orthorhombic Mn5NiPd6 [Immm] was studied in DFT-r2SCAN, where its magnetic moment equals 0.0 μB per atom.
Within r²SCAN+U shifted to the HSE06 gap, MnAlO(PO4) [P21/c] is found to have a static refractive index n(0) of 1.59, a high-frequency dielectric constant of 2.52, an index of refraction n for 589 nm light of 1.60, a birefringence in the long-wavelength limit of 0.016, a double refraction for 589 nm light of 0.017 and an Abbe number Vd of 67.
monoclinic Cu3CdCl8 [C2/m] was studied in r²SCAN+rVV10, where its formation energy equals -0.9 eV atom⁻¹.
Within DFT-r2SCAN, Zr3TiGa2 [Cmmm] is found to have a mean Bader charge on zirconium atoms of 0.82 e, a mean Bader charge on titanium atoms of 0.54 e and a mean Bader charge on gallium atoms of -1.50 e.
Within DFT-r2SCAN, tetragonal Co8Pd [I4/mmm] is found to have a nearest-neighbour Co–Co distance of 2.43 Å and a dNN(Co–Pd) of 2.56 Å.
monoclinic KOH·H2O [P2_1/c] was studied in DFT-r2SCAN, where its electron effective mass along the b axis equals 0.47 m_e, its electron m* at 3° relative to the c axis equals 0.49 m_e and its mn* at 3° to the bc-plane normal equals 0.51 m_e.
triclinic La4Mn3TiO12 [P-1] was studied in r²SCAN+U, where its spontaneous magnetization equals 0.60 T.
Within r²SCAN+rVV10, rhombohedral Na2HfCl6 [R-3] is found to have a Na-site Vzz of 0.23 ×10²¹ V/m², a quadrupole asymmetry parameter for sodium of 0.00, a magnitude of CQ(Na) of 0.567 MHz, a max. NQR freq. (Na) of 0.284 MHz, a Hf-site Vzz of 1.92 ×10²¹ V/m² and a quadrupole asymmetry parameter for hafnium of 0.00.